WOCl4 + BH3 → WH(BH2O)Cl4 addition transition state in the gas phase, step 2 of 2 along the singlet reaction coordinate by ωB97X-D3(BJ) → imaginary frequency magnitude 96 1/cm, sum of Hirshfeld charges on the atoms of the first reactant -0.08 e
transition state for the gas-phase protolysis reaction WF6 + CH3OH → W(CH3O)F5 + HF, singlet-state reaction by ωB97X-D3(BJ) → imaginary frequency magnitude 322 1/cm, sum of Hirshfeld charges on the atoms of the first reactant -0.11 e
activated complex of the gas-phase reaction in which SiH2Cl2 silylates MoO2Br2 to yield MoO2(SiHCl2)Br and HBr, singlet-state reaction by ωB97X-D3(BJ) → imaginary frequency magnitude 453 1/cm, internuclear distance R(Mo–H) of the additional bond between the two reactant fragments 2.09 Å, Mayer bond order for the additional inter-reactant Mo-H bond 0.16, sum of Hirshfeld charges on the atoms of the first reactant -0.04 e
transition state of the gas-phase reaction CoCp(CO) + Si(NH2)(OSiH3)3 → CoH(NHSi(OSiH3)3)Cp(CO), singlet path; second reactant: a molecular model of an amino group on oxide; surface modeled: silicon oxynitride by ωB97X-D3(BJ) → imaginary frequency magnitude 1062 1/cm, sum of Hirshfeld charges on the atoms of the first reactant 0.17 e
the transition state of the gas-phase protolysis MoCl5 + HN(CH3)2 → Mo(N(CH3)2)Cl4 + HCl, doublet path by ωB97X-D3(BJ) → imaginary frequency magnitude 881 1/cm, sum of Hirshfeld charges on the atoms of the first reactant -0.13 e, net spin population (α − β) on the first reactant moiety 1.02
WO2Cl2 + NH3 → W(NH2O)(OH)Cl2 addition transition state in the gas phase, step 2 of 2 along the singlet reaction coordinate by ωB97X-D3(BJ) → imaginary frequency magnitude 965 1/cm, sum of Hirshfeld charges on the atoms of the first reactant -0.44 e
the transition state of the gas-phase addition Nb((CH3)3CN)(N(CH3)2)3 + SiH4 → NbH(SiH3NC(CH3)3)(N(CH3)2)3, singlet path by ωB97X-D3(BJ) → imaginary frequency magnitude 229 1/cm, internuclear distance R(Nb–Si) of the additional bond between the two reactant fragments 2.88 Å, Mayer bond order for the additional inter-reactant Nb-Si bond 0.26, sum of Hirshfeld charges on the atoms of the first reactant 0.25 e
the transition state of the gas-phase oxidative addition Ir(acac)(CO) + CH3OH → IrH(CH3O)(acac)(CO), singlet path; acac: acetylacetonate by ωB97X-D3(BJ) → imaginary frequency magnitude 1174 1/cm, sum of Hirshfeld charges on the atoms of the first reactant 0.06 e